Calculated properties

With r²SCAN, we obtain for Si2O3Br2 (space group I213) an E_form of -2.22 eV atom⁻¹. With r2SCAN+U, we obtain for CoFeVO4 (space group P41, tetragonal) an E_form of -1.90 eV atom⁻¹. With HSE06, we obtain for Mg3Be2N3F (space group P21/m, monoclinic) an E_form of -1.39 eV atom⁻¹. Calculations on NaAu3Hf2O6 (space group C2/m, monoclinic) with r²SCAN yield an E_form of -2.12 eV atom⁻¹. With r²SCAN, we obtain for NiBe3Al2 (space group P63/mmc, hexagonal) an E_form of -0.29 eV atom⁻¹. Calculations on MoO3 (space group Ama2, orthorhombic) with r2SCAN+rVV10 yield an E_form of -2.01 eV atom⁻¹. As measured, MoO3 (Pnma) has a formation enthalpy of -180 kcal/mol. Calculations on LiLa2Lu5Pd4 (space group P4/mmm, tetragonal) with r²SCAN yield an E_form of -0.60 eV atom⁻¹. With r²SCAN, we obtain for Lu3Ge2Si2 (space group Immm, orthorhombic) an E_form of -0.70 eV atom⁻¹. Calculations on OsTe2 (space group Pa-3) with r²SCAN yield an E_form of -0.13 eV atom⁻¹. With r²SCAN, we obtain for Zn5Ga12O2N14 (space group Pm) an E_form of -0.64 eV atom⁻¹. With r²SCAN, we obtain for Cu6Pd4Po4Te7 (space group P-3m1, trigonal) an E_form of -0.07 eV atom⁻¹. With r²SCAN, we obtain for TaV3B6 (space group Amm2) an E_form of -0.81 eV atom⁻¹. With r²SCAN, we obtain for AuCu3-type YIn3 (space group Pm-3m, cubic) an E_form of -0.53 eV atom⁻¹. With r²SCAN, we obtain for Li2CuSb (space group F-43m, cubic) an E_form of -0.48 eV atom⁻¹. With r²SCAN, we obtain for Ti4SiC3 (space group R-3m) an E_form of -0.90 eV atom⁻¹. With r²SCAN, we obtain for ZnSc7N8 (space group Fm-3m, cubic) an E_form of -1.80 eV atom⁻¹. With r2SCAN+rVV10, we obtain for ZrI2 (space group P63/mmc) an E_form of -1.02 eV atom⁻¹. Experiment gives ZrI2 (phase not stated) a formation enthalpy of -259 kJ/mol (298 K). With r²SCAN, we obtain for AlCrP2O2N4 (space group P-1, triclinic) an E_form of -1.37 eV atom⁻¹. Calculations on CrAl4 (space group Im-3m, cubic) with PBEsol yield an E_form of 0.02 eV atom⁻¹. In experiments on CrAl4 (ε), the formation enthalpy is -85.9 kJ/mol. With r2SCANh, we obtain for Sr3WO6 (space group P21/c, monoclinic) an E_form of -2.97 eV atom⁻¹. Calculations on SmMg3Bi (space group P4/nmm, tetragonal) with PBEsol yield an E_form of -0.34 eV atom⁻¹. Calculations on Mn3CoB4 (space group Amm2, orthorhombic) with r²SCAN yield an E_form of -0.39 eV atom⁻¹. With r2SCAN+rVV10, we obtain for TeSe (space group P1) an E_form of -0.01 eV atom⁻¹. Calculations on CsGa2F6 (space group Fd-3m, cubic) with r²SCAN yield an E_form of -2.72 eV atom⁻¹.